We ran DFT-LDA on polar orthorhombic (Pca21) ZrO2 with Zn on 3.12% of the cation sites and compensating vacancies on 1.56% of the O sites (stress-free, one quasi-random Zr31ZnO63 cell, single domain, axis 1 the long one and 3 along the polarization as counted from fluorite) (remark: not checked against measurements) and found that its e33 is -1.67 C/m2, its e31 is -1.14 C/m2, its e32 is -1.77 C/m2, its e15 is -0.14 C/m2 and its e24 is 0.74 C/m2. We ran PBE0-D3(BJ) on the gas-phase reaction TiH4 + H2O → TiH3(OH) + H2 (remark: not checked against measurements) and found that its reaction enthalpy ΔHr at T = 298 K is -192.9 kJ mol⁻¹ and its molar reaction entropy Δ_rS_m at 298 K and 1 bar is 3 J/(mol K). We ran transition-state theory with Eckart tunneling on ωB97M-V//ωB97X-D3(BJ) on the gas-phase reaction HfCl4 + HOSiH2OSiH2OH → Hf(OSiH2OSiH2OH)Cl3 + HCl (second reactant: a molecular model of a pair of neighbouring silanols; surface modeled: silica) (remark: not checked against measurements; a proton relay through the neighboring OH wasn't searched, and can be far lower; another of the model's groups binds in the highest saddle, which may lie too low; overstated, as the saddle lies below the reactants) and found that its log10 rate constant (cm3 molecule-1 s-1, 100 °C, high-P limit) is -9.6, its log10 rate constant (cm3 molecule-1 s-1, 200 °C, high-P limit) is -9.8, its log10 rate constant (cm3 molecule-1 s-1, 300 °C, high-P limit) is -10.5 and its log10 rate constant (cm3 molecule-1 s-1, 400 °C, high-P limit) is -11.2. We ran detailed balance with unit sticking on RPBE//rev-vdW-DF2 on atomic I adsorbed on Si-terminated TaSi2(10-12) (remark: the same calculation in rev-vdW-DF2 missed its lab check on binding energies; the surface itself rearranges) and found that its desorption rate constant at 200 °C, log10(k/s⁻¹) is -6.9, its desorption rate constant at 300 °C, log10(k/s⁻¹) is -3.3 and its desorption rate constant at 400 °C, log10(k/s⁻¹) is -0.7. We ran r²SCAN+rVV10 on a loss peak (mostly the scissor of NH2 bonded to Si) in the infrared difference spectrum (after less before, reacting groups only, field normal to the surface, 20 cm-1 line width) of the step N-H* + Hf(MeCp)2Me(OMe) → N-Hf(MeCp)2(OMe)* + CH4 on β-phase Si3N4 (0001) surface with areal densities of 6.0 NH2/nm² and 6.0 NH/nm² (cell covering 1.5 square nanometres) (remark: such values missed their lab check in r2SCAN+rVV10; the product may have lower forms) and found that its wave number (harmonic) is 1536 cm^-1. When H interstitial in amorphous In2O3 (sample mean) is calculated with r²SCAN (remark: a learned potential made the glass; not checked against measurements; the RPA puts such levels lower in energy; some of its traps are shallow in r2SCAN, and may ionise in a larger cell), the energy of the conduction band minimum relative to the (+1/-1) transition level, between each charge state's most favourable site is -1.12 eV. We ran rev-vdW-DF2 with HSE06 band edges on the boron interstitial in 2H-molybdenum disulfide (chemical potentials referenced to the elemental phases) (remark: a lower state may be missing; not checked against measurements) and found that its formation energy with the Fermi level at midgap is 3.14 eV and its most stable charge state with the Fermi level at midgap is -1 e. When a gold-on-zinc substitution in tetragonal zinc orthostannate (P4_122, No. 91) (Wyckoff position 4c, coordinated by 4 O at an average distance of 1.99 Å) is calculated with r²SCAN, the Au–O nearest-neighbour bond length for charge +2 is 2.06 Å, the displacement of Au from the lattice site in charge state +2 is 0.05 Å, the Au–O nearest-neighbour bond length for charge +1 is 2.06 Å, the displacement of Au from the lattice site in charge state +1 is 0.05 Å, the Au–O nearest-neighbour bond length for charge 0 is 2.00 Å and the displacement of Au from the lattice site in charge state 0 is 0.53 Å.